formula; symmetry; case; method; surface energy [J/m²]
tetragonal AgAl3As2Te2 (001); P-4m2, tetragonal; -; r2SCAN+rVV10; 0.48
double perovskite Sr2MgUO6 (11-3); -; -; r2SCAN; 1.13
monoclinic RuMo17N36 (010); Cm, monoclinic; -; r2SCAN; 2.72
Ti3MoC3; Cmcm; (100) surface; PBEsol; 2.26
Zn3In2Te6; R3; (11-20) surface; r2SCAN+rVV10; 0.45
tetragonal Sc3Ir4Zn (104); P4/mmm, tetragonal; -; LDA; 2.30
orthorhombic Ag3AsS4 (110); Pmn21, orthorhombic; -; r2SCAN; 0.20
Zr3NbN4; Pm-3m; (310) surface; r2SCAN; 1.95
monoclinic In31IrTe16Se32 (11-1); Cm, monoclinic; -; r2SCAN+rVV10; 0.42
cubic W3Cr (111); Fm-3m, cubic; -; r2SCAN; 3.55
hexagonal ZrTiAs2 (10-10); P63mc, hexagonal; -; r2SCAN; 1.16
witherite (BaCO3); Pnma, orthorhombic; (100)-oriented surface; r2SCAN+rVV10; 0.59